Computed values

Fe₃Ni₇PdPt (Pmmm) | EAM (force field) | shear modulus (Hill average) 53.48 GPa | Young's modulus (Hill average) 144.5 GPa | Poisson's ratio (Hill average) 0.351 | longitudinal speed of sound in a polycrystal 4.726 km/s | transverse speed of sound in a polycrystal 2.263 km/s | elastic Debye temperature 334.1 K
Ba₂Bi₂O₅ (Ima2) | mTASK | mean electron effective mass 0.78 electron masses
Mg₂S₃Sn (P3m1) | DFT-HSE06 | computed band gap 1.63 eV
CaGaNi₂ (P6₃/mmc), at the lattice parameters of LaNi₂Ga | DFT-PBEsol | density of states within about 0.2 eV of the Fermi level 0.636 states/eV per atom